{"formula": "CuPt-ordered GaAlAs₂", "sg": "#160", "case": "at 0.5 GPa", "xc": "PBE0@PBE", "theoretical band gap [eV]": 2.28}
{"formula": "SnSiGe₂", "sg": "#156", "case": "+1.2% uniaxial strain along [1-100]", "xc": "GGA-PBE", "theoretical band gap [eV]": 0.00}
{"formula": "Ti2NbPt", "sg": "Fm-3m", "xc": "GGA-PBEsol", "theoretical band gap [eV]": 0.00}
{"formula": "GeYSbS₄", "sg": "#119", "case": "at 3 GPa", "xc": "DFT-LDA", "theoretical band gap [eV]": 0.00}